DFT results

| Formula | Case | Functional | Remark | Result |
|---|---|---|---|---|
| am-InGaZnO4 with a surface OH concentration of 6.9 per nm² | Ti atom (in C6H15O3Ti; bonded to 3 O, and to 2 O of the surface) of the adsorbed product of the step O-Ti(OiPr)3* + H2O → O-Ti(OH)(OiPr)2* + iPrOH (earlier: Ti(OiPr)4 binds at O-H and loses OiPr as iPrOH), adsorbate coverage of 0.86 per nm² | r2SCAN on r2SCAN+rVV10 geometries | one small patch, and a learned potential made the glass; the surface is metastable, as it has a lower form; the product may have lower forms | ground-state Bader charge of Ti 2.26 e; Bader atomic charge q(Ti) in the core-hole final state, hole charge counted 2.05 e; core-hole-induced increase in the adsorbate's Bader electron count (overestimates CT) 0.55 |
| reaction ScCp3* → ScCp2* + (Cp)* on Sc/Si-terminated ScSi(010) (axes c < a < b) | - | optB88-vdW//rev-vdW-DF2 | the same calculation in rev-vdW-DF2 missed its lab check; only an estimate, as no saddle converged | apparent activation barrier, referenced to the gas-phase reactant -2.07 eV |